Task: estimate the PET-MAD-S 1.6 (machine-learned potential) result for La2CN2O2 (space group #164).
Answer: mean atomic volume 17 A^3/atom

Q: What does DFT-r2SCAN give for LiScC (space group #216) (ε_[111] = +2%, uniaxial)?
A: The mean atomic volume is 13 A^3/atom.